{"compound": "SnTa", "system": "(001) slab, ~11 Å thick, outermost Sn replaced by Pb", "method": "LDA", "electronic density of states near the Fermi level (within about 0.2 eV) [states/eV per atom]": 0.460}
{"compound": "(10-10)-oriented SnCe surface", "space_group": "#194", "system": "7.5-Å-thick slab", "method": "BEEF-vdW", "electronic density of states near the Fermi level (within about 0.2 eV) [states/eV per atom]": 4.503}
{"compound": "(110)-oriented SnPd2Tb surface", "space_group": "#225", "system": "9.5-Å-thick slab", "method": "PBEsol", "remark": "doubtful", "electronic density of states near the Fermi level (within about 0.2 eV) [states/eV per atom]": 2.407}
{"compound": "GaHfSc2", "system": "(110) slab, thickness ≈ 9 Å, indices referred to the ordered cell, Pb substituted for the outermost Ga", "method": "PBEsol", "electronic density of states near the Fermi level (within about 0.2 eV) [states/eV per atom]": 1.062}
{"compound": "Sn2Cu", "system": "(001) slab, ~12 Å thick, outermost Sn replaced by Al", "method": "LDA", "remark": "doubtful", "electronic density of states near the Fermi level (within about 0.2 eV) [states/eV per atom]": 0.493}
{"compound": "InAg3", "space_group": "#194", "method": "LDA", "electronic density of states near the Fermi level (within about 0.2 eV) [states/eV per atom]": 0.305}
{"compound": "Co4PdNi", "space_group": "P3m1", "system": "(11-20) surface, 3.8 Å film", "method": "r2SCAN", "electronic density of states near the Fermi level (within about 0.2 eV) [states/eV per atom]": 0.792, "spin polarization near EF [%]": -67.36, "maximum local spin moment [μ_B]": 2.180}
{"compound": "Ni3Ge4", "space_group": "C2/m", "system": "(001) surface, 14.0 Å film", "method": "HISS", "electronic density of states near the Fermi level (within about 0.2 eV) [states/eV per atom]": 0.362}